First-principles data

Q: What does r²SCAN give for an O atom (neighbours Zn at 1.99 Å (which has 4 O), Zn at 2.04 Å (5 O), Zn at 2.05 Å (5 O), In at 2.14 Å (5 O); 3.56 Å from the defect) at an O vacancy (charge 0; the missing O was bonded to 2 In and 2 Zn; nearest metals In at 1.7 Å, Zn at 2.3 Å, In at 2.5 Å, Zn at 2.6 Å and Zn at 3.1 Å) in amorphous In-Zn oxide (In:Zn = 1:3) (remark: not checked against measurements; a learned potential made the glass; it may ionize in a larger cell; includes a lasting rearrangement of the glass; with the core hole its sign may differ)?
A: The O 1s binding energy shift in the initial-state approximation, relative to the O mean in the pristine film is -0.01 eV and the initial-state ΔBE(O 1s) vs. the same atom without the defect is -0.45 eV.

Task: estimate the r²SCAN result for an O atom (bonded to 1 In and 2 Ga; 3.71 Å from the defect) at interstitial H (charge +1; as a hydroxyl; nearest metals Zn at 2.5 Å, In at 2.7 Å, Ga at 3.2 Å, Ga at 3.4 Å and Zn at 3.5 Å) in amorphous InGaZnO4 of low density (5.24 g/cm³) (remark: not checked against measurements; a learned potential made the glass; without the cell's charged background, about 0.2 eV higher per unit of positive charge; with the core hole its sign may differ).
Answer: O 1s binding energy shift in the initial-state approximation, relative to the O mean in the pristine film 0.47 eV and initial-state ΔBE(O 1s) vs. the same atom without the defect 0.07 eV

Q: What does r²SCAN give for an O atom (bonded to 3 In and 1 Zn; 2.35 Å from the defect) at interstitial H (charge +1; as a hydroxyl; nearest metals In at 2.4 Å, In at 2.6 Å, In at 2.7 Å, Zn at 2.7 Å and In at 3.1 Å) in amorphous indium gallium zinc oxide with an atomic ratio of In:Ga:Zn = 4:1:1 (remark: not checked against measurements; a learned potential made the glass; without the cell's charged background, about 0.2 eV higher per unit of positive charge; with the core hole its sign may differ)?
A: The O 1s binding energy shift in the initial-state approximation, relative to the O mean in the pristine film is 0.25 eV and the initial-state ΔBE(O 1s) vs. the same atom without the defect is 0.13 eV.

Q: What does r²SCAN give for an O atom (bonded to 3 In; to 4 In without the defect; 3.36 Å from the defect) at interstitial H (charge +1; as a hydroxyl; nearest metals In at 2.5 Å, In at 2.7 Å, In at 2.7 Å, Ga at 2.8 Å and Ga at 2.9 Å) in In-Ga-O in the amorphous phase (In:Ga at. ratio 3:1) (remark: not checked against measurements; a learned potential made the glass; includes a lasting rearrangement of the glass; without the cell's charged background, about 0.2 eV higher per unit of positive charge; with the core hole its sign may differ)?
A: The O 1s binding energy shift in the initial-state approximation, relative to the O mean in the pristine film is 0.27 eV and the initial-state ΔBE(O 1s) vs. the same atom without the defect is -0.25 eV.

Task: estimate the r²SCAN result for an O atom (bonded to 3 In and 1 Zn; 3.83 Å from the defect) at interstitial H (charge +1; as a hydroxyl; nearest metals Ga at 2.5 Å, Zn at 2.6 Å, In at 2.7 Å, Zn at 2.8 Å and In at 3.0 Å) in amorphous indium gallium zinc oxide with an atomic ratio of In:Ga:Zn = 2:1:1 (remark: not checked against measurements; a learned potential made the glass; includes a lasting rearrangement of the glass; without the cell's charged background, about 0.2 eV higher per unit of positive charge; with the core hole its sign may differ).
Answer: O 1s binding energy shift in the initial-state approximation, relative to the O mean in the pristine film 0.43 eV and initial-state ΔBE(O 1s) vs. the same atom without the defect 0.15 eV

Task: estimate the r²SCAN result for an O atom (bonded to 1 Ga and 2 Zn; 3.49 Å from the defect) at interstitial H (charge -1; as a hydroxyl; nearest metals Ga at 2.5 Å, Ga at 2.5 Å, Zn at 2.9 Å, Ga at 3.0 Å and Ga at 3.2 Å) in amorphous Ga-Zn oxide (Ga:Zn = 2:1) (remark: not checked against measurements; a learned potential made the glass; metals trap two of the electrons, and in HSE06 such forms are almost never as stable as charge +1; includes a lasting rearrangement of the glass; without the cell's charged background, about 0.2 eV higher per unit of positive charge; with the core hole its sign may differ).
Answer: O 1s binding energy shift in the initial-state approximation, relative to the O mean in the pristine film -0.11 eV and initial-state ΔBE(O 1s) vs. the same atom without the defect -0.02 eV

Q: What does r²SCAN give for an O atom (bonded to 3 In; 3.41 Å from the defect) at an O vacancy (charge 0; the missing O was bonded to 4 In; nearest metals In at 1.8 Å, In at 2.2 Å, In at 2.3 Å, In at 2.5 Å and In at 3.7 Å) in amorphous indium gallium zinc oxide with an atomic ratio of In:Ga:Zn = 5:1:3 (remark: not checked against measurements; a learned potential made the glass; with the core hole its sign may differ)?
A: The O 1s binding energy shift in the initial-state approximation, relative to the O mean in the pristine film is -0.01 eV and the initial-state ΔBE(O 1s) vs. the same atom without the defect is 0.04 eV.

Task: estimate the r²SCAN result for an O atom (bonded to 4 In; 2.75 Å from the defect) at interstitial H (charge -1; as H on metal; nearest metals In at 1.8 Å, In at 2.6 Å, In at 2.7 Å, In at 3.0 Å and In at 3.1 Å) in In-Zn-O in the amorphous phase (In:Zn at. ratio 5:1) (remark: not checked against measurements; a learned potential made the glass; usually not the lowest form at this charge; without the cell's charged background, about 0.2 eV higher per unit of positive charge; with the core hole its sign may differ).
Answer: O 1s binding energy shift in the initial-state approximation, relative to the O mean in the pristine film 0.11 eV and initial-state ΔBE(O 1s) vs. the same atom without the defect -0.32 eV

Q: What does r²SCAN give for an O atom (bonded to 2 In and 1 Ga; 3.40 Å from the defect) at an O vacancy (charge 0; the missing O was bonded to 2 In and 2 Zn; nearest metals Zn at 1.7 Å, In at 1.7 Å, In at 2.3 Å, Zn at 3.0 Å and Ga at 3.5 Å) in amorphous indium gallium zinc oxide with an atomic ratio of In:Ga:Zn = 1:1:2 (remark: not checked against measurements; a learned potential made the glass; the structure isn't a minimum in HSE06; with the core hole its sign may differ)?
A: The O 1s binding energy shift in the initial-state approximation, relative to the O mean in the pristine film is 0.28 eV and the initial-state ΔBE(O 1s) vs. the same atom without the defect is 0.10 eV.

Q: What does r²SCAN give for an O atom (bonded to 1 In and 3 Zn; 3.45 Å from the defect) at interstitial H (charge -1; as H on metal; nearest metals Zn at 1.7 Å, Zn at 1.7 Å, Zn at 1.8 Å, Zn at 2.8 Å and In at 3.2 Å) in amorphous In-Zn oxide (In:Zn = 1:2) (remark: not checked against measurements; a learned potential made the glass; it may ionize in a larger cell; usually not the lowest form at this charge; without the cell's charged background, about 0.2 eV higher per unit of positive charge; with the core hole its sign may differ)?
A: The O 1s binding energy shift in the initial-state approximation, relative to the O mean in the pristine film is -0.27 eV and the initial-state ΔBE(O 1s) vs. the same atom without the defect is -0.09 eV.

Q: What does r²SCAN give for an O atom (bonded to 2 In and 2 Zn; 3.39 Å from the defect) at interstitial H (charge -1; as H on metal; nearest metals Zn at 1.7 Å, In at 2.0 Å, Zn at 3.0 Å, In at 3.0 Å and Zn at 3.5 Å) in amorphous indium gallium zinc oxide with an atomic ratio of In:Ga:Zn = 2:1:3 (remark: not checked against measurements; a learned potential made the glass; usually not the lowest form at this charge; without the cell's charged background, about 0.2 eV higher per unit of positive charge; with the core hole its sign may differ)?
A: The O 1s binding energy shift in the initial-state approximation, relative to the O mean in the pristine film is -0.06 eV and the initial-state ΔBE(O 1s) vs. the same atom without the defect is -0.02 eV.

Task: estimate the r²SCAN result for an O atom (bonded to 2 In and 1 Ga; 3.49 Å from the defect) at interstitial H (charge -1; as H on metal; nearest metals Ga at 1.7 Å, Ga at 2.2 Å, In at 2.3 Å, In at 2.9 Å and Ga at 3.1 Å) in In-Ga-O in the amorphous phase (In:Ga at. ratio 1:1) (remark: not checked against measurements; a learned potential made the glass; usually not the lowest form at this charge; includes a lasting rearrangement of the glass; without the cell's charged background, about 0.2 eV higher per unit of positive charge; with the core hole its sign may differ).
Answer: O 1s binding energy shift in the initial-state approximation, relative to the O mean in the pristine film -0.21 eV and initial-state ΔBE(O 1s) vs. the same atom without the defect 0.20 eV